Simulation summary

Compound & Symmetry & Case & Method & ⟨dNN⟩ [Å] & Mean bond length between the Sc site and its 4 nearest neighbours [Å] \\
\hline
InScAlN3 & P21 & at the lattice parameters of InGaAlN3 & DFT-PBEsol & 1.921 & 2.044 \\